Calculated properties

AgSbTe(101) slab [C2/m, monoclinic]
functional: r2SCAN
vacuum work function: 4.99 eV

Hf₃PSe₃(110) slab [I4₁32, cubic]
functional: r2SCAN+rVV10
surface energy per unit area: 0.96 J m-2

barium manganese arsenide (BaMn₂As₂) [I4/mmm, tetragonal], (001) face
functional: BEEF-vdW, on RPBE's structures
adsorption energy ΔE_H calculated with the BEEF-vdW functional: 0.84 eV
adsorption energy ΔE_N calculated with the BEEF-vdW functional: 1.45 eV
E_ads(H) − E_ads(N) (BEEF-vdW): -0.61 eV

Li7Ni5V6O24 [P-1]
functional: r2SCAN+U
remark: the magnetic order is undecided
magnetic moment per atom: 0.21 μ_B/atom

SrLaNi₈B₂(112̄2) slab [P6/mmm, hexagonal], nonmagnetic calculation
functional: PBEsol
surface energy per unit area: 1.80 J m-2

TlNd₅Se₄ [I4/m, tetragonal]
functional: r2SCAN+rVV10
formation energy: -1.83 eV per atom

SrPrScO₄ [P2₁2₁2₁, orthorhombic]
functional: derived from HSE06, and from the study of self-trapping (r2SCAN, with the carrier's self-interaction removed), with any spin-orbit correction
remark: 4f levels left out
computed energy gap, corrected for any spin-orbit coupling, minus the depth of the self-trapped hole (STH) state measured from the VBM: 3.96 eV

hexagonal perovskite Ba₃NiIr₂O₉
functional: r2SCAN
formation energy: -1.88 eV per atom